{"formula": "BaInSnH", "sg": "No. 156", "case": "Si_In, substituted fraction x = 1/9", "xc": "r2SCAN", "calculated width of the largest electronic gap close to EF [eV]": 0.265, "calculated E_LUMO − E_HOMO [eV]": 0.000}
{"formula": "Cu2ZnIn2Se5", "sg": "No. 8", "xc": "r2SCAN+D4", "remark": "doubtful: it includes the strain energy of another functional's geometry", "ΔHf [eV atom⁻¹]": -0.6}
{"formula": "ordered Sn0.3Ge0.6Si0.1", "sg": "No. 8", "case": "Al_Sn (site 1 of 3), substituted fraction x = 1/9", "xc": "HSE06", "substitutional energy [eV]": 0.2}
{"formula": "ScHfZr2N", "sg": "P2/m", "case": "W substituting for Sc, 1 in 6", "xc": "r2SCAN", "length of lattice vector a [Å]": 4.415, "cell length b [Å]": 4.548, "unit-cell edge length c [Å]": 4.602, "average bond length at the dopant site (12 nearest neighbors) [Å]": 3.145, "ΔV/V (per-atom volumes) [%]": -1.869}
{"formula": "Ti2Co3Al2", "sg": "No. 160", "case": "(11-20) surface plane, t_film = 5.5 Å", "xc": "PBEsol", "remark": "doubtful: the cells may differ in a second way, such as a distortion that only some of them made, so their differences needn't come from the stated change", "N(E) within ~0.2 eV of EF [states/eV per atom]": 0.964}
{"formula": "ordered W0.25Mo0.75SeTe", "sg": "No. 25", "case": "V_Se⁰ (next to 2 Mo and 1 W), supercell size: 24 atoms", "xc": "HSE06", "calculated width of the largest electronic gap close to EF [eV]": 0.654, "calculated E_LUMO − E_HOMO [eV]": 0.654}
{"formula": "Ru4CoAl5", "sg": "No. 123", "xc": "PBEsol+DMFT", "max. long-lived d moment (PM state) [μB]": 0.150, "max. instantaneous d moment [μB]": 1.399, "quasiparticle mass enhancement factor m*/mb": 1.228}
{"formula": "ordered Ta0.8Nb0.2C", "sg": "No. 87", "case": "(0 0 1) surface plane, t_film = 6.7 Å", "xc": "HSE06", "N(E) within ~0.2 eV of EF [states/eV per atom]": 0.250}
{"formula": "Ta5Ru3", "sg": "No. 123", "xc": "r2SCAN", "length of lattice vector a [Å]": 3.174, "unit-cell edge length c [Å]": 12.94}
{"formula": "SrHOCl", "sg": "No. 186", "case": "(11-20) surface plane, t_film = 10.3 Å", "xc": "r2SCAN+D4", "VBM depth below vacuum [eV]": 6.2}
{"formula": "Ca2AlSi", "sg": "No. 38", "xc": "HSE06", "N(E) within ~0.2 eV of EF [states/eV per atom]": 0.236, "mean carrier speed at the Fermi energy [10⁵ m/s]": 5.521}
{"formula": "CoNi2", "case": "(0001)-oriented slab, ≈12-Å-thick layer, film plane {111} in the underlying cubic frame, outermost Ni exchanged for Pt", "xc": "LDA", "work function Φ [eV]": 5.6}
{"formula": "Cu2Al3", "sg": "No. 164", "case": "Li_Al (6-fold site), substituted fraction x = 1/18", "xc": "PBEsol", "remark": "doubtful", "substitutional energy [eV]": -0.6}
{"formula": "HfSn3S6Se2", "sg": "Pm", "xc": "optB86b-vdW", "calculated E_LUMO − E_HOMO [eV]": 0.000}
{"formula": "LaGe5", "sg": "No. 71", "xc": "r2SCAN+SOC", "N(E) within ~0.4 eV of EF [states/eV per atom]": 0.393}
{"formula": "ordered Hf0.5Zr0.5S0.5Se1.5", "sg": "No. 164", "case": "S_i⁰, 48 atoms per supercell, pure elements as reference", "xc": "r2SCAN+rVV10+SOC", "remark": "doubtful: it includes the strain energy of another functional's geometry", "formation energy [eV]": 1.0}